Simulation summary

L12 CrNi3 (Pm-3m, #221), +2% uniaxial strain along [001], other dimensions held / AM05+SOC / N(E) within ~0.2 eV of E_F: 1.246 states/eV per atom / maximum atom-resolved spin moment: 2.184 μ_B / maximum magnitude of the site-projected orbital moment: 0.017 μ_B